Computed values

| Compound | Symmetry | Case | Functional | Remark | Result |
|---|---|---|---|---|---|
| Mg2ZnCdPt2O8 | Imm2 | +1% uniaxial strain along [010], other dimensions held | DFT (PBEsol) | - | ΔE vs. the undeformed cell 1.103 meV per atom; uniaxial stress (tension positive) 3.053 GPa |
| powellite (CaMoO4) | - | (001) biaxial strain, ε = -1% | SCAN | - | ΔE vs. the undeformed cell 1.627 meV per atom; mean in-plane stress σ∥ (positive = tensile) -1.939 GPa |
| Ga2AlB3N2P4 | Cm | (001) in-plane biaxial strain of +1.5%, no out-of-plane cell relaxation | DFT (PBEsol) | - | ΔE vs. the undeformed cell 6.053 meV per atom; mean in-plane stress σ∥ (positive = tensile) 4.792 GPa |
| MgSeO4 | I-4 | (001) biaxial strain, ε = +0.75% | r2SCAN meta-GGA | - | ΔE vs. the undeformed cell 0.100 meV per atom; mean in-plane stress σ∥ (positive = tensile) 0.117 GPa |
| CaMgZn2Al | I-4m2 | (001) biaxial strain, ε = +1.5% | r²SCAN+D3(BJ)-ATM | doubtful | ΔE vs. the undeformed cell 2.358 meV per atom |
| Ge2N2O | Imm2 | (001) biaxial strain, ε = -0.8% | MACE-MPA-0+D3(BJ) (machine-learned potential) | - | ΔE vs. the undeformed cell 1.052 meV per atom; mean in-plane stress σ∥ (positive = tensile) -1.542 GPa |
| WO3 | P-421m | (001) in-plane biaxial strain of +1.5%, no out-of-plane cell relaxation | WC | - | ΔE vs. the undeformed cell 7.469 meV per atom; mean in-plane stress σ∥ (positive = tensile) 5.409 GPa |
| InAlSb2 | P3m1 | -2.25% biaxial strain in the (0001) plane | PET-OMat-S (machine-learned potential) | - | ΔE vs. the undeformed cell 10.25 meV per atom; mean in-plane stress σ∥ (positive = tensile) -2.260 GPa |
| Sc2GaAlN4 | I-4 | +1.6% biaxial strain in the (001) plane | DFT (PBEsol) | - | ΔE vs. the undeformed cell 2.058 meV per atom; mean in-plane stress σ∥ (positive = tensile) 1.613 GPa |
| orthorhombic Bi2SiO5 | Cmc21 | (100) biaxial strain, ε = -0.5% | r2SCAN meta-GGA | - | ΔE vs. the undeformed cell 0.349 meV per atom; mean in-plane stress σ∥ (positive = tensile) -0.801 GPa |
| MgBeCd4Se2Te4 | C2 | +2% uniaxial strain along [010] | DFT (PBEsol) | - | ΔE vs. the undeformed cell 0.990 meV per atom; uniaxial stress (tension positive) 0.553 GPa |
| ScHfTaO6 | P42nm | +4.5% [100] uniaxial strain | r2SCAN meta-GGA | - | ΔE vs. the undeformed cell 11.07 meV per atom; uniaxial stress (tension positive) 6.812 GPa |
| K2NaInI4 | P2/m | -0.75% [010] uniaxial strain | DFT (PBEsol) | - | ΔE vs. the undeformed cell 0.083 meV per atom; uniaxial stress (tension positive) -0.089 GPa |
| ordered Mg0.5Hg0.5SnP2 | I-4 | uniaxial ε_[001] = +1.6%, ε⊥ = 0 | MACE-MPA-0 (machine-learned potential) | - | ΔE vs. the undeformed cell 1.638 meV per atom; uniaxial stress (tension positive) 1.249 GPa |
| KN3 | R-3m | strained +6.75% in shear between [1-100] and [11-20] | PET-OMat-S+D3(BJ) (machine-learned potential) | - | ΔE vs. the undeformed cell 1.543 meV per atom; τ 0.330 GPa |
| Ga2AlN2P | P3m1 | (11-20) biaxial strain, ε = -1% | PET-OMAD-S (machine-learned potential) | - | ΔE vs. the undeformed cell 2.313 meV per atom; mean in-plane stress σ∥ (positive = tensile) -2.741 GPa |